First-principles data

[HSE06] Ca2Au3Si in R-3m (remark: without LO-TO splitting): top optical phonon = 221 cm-1
[MACE-MPA-0 (machine-learned potential)] L12 CrPt3 (remark: without LO-TO splitting): top optical phonon = 184 cm-1